First-principles data

When InSb (indium antimonide) in No. 216 (under uniaxial tension along [100], all other stress components relaxed) is calculated with r2SCAN, the separation of the indium–antimony neighbours most extended by the load at 27.5% applied tensile strain is 3.007 Å, the separation of the indium–antimony neighbours most extended by the load at 30% applied tensile strain is 3.023 Å and the separation of the indium–antimony neighbours most extended by the load at 32.5% applied tensile strain is 3.037 Å.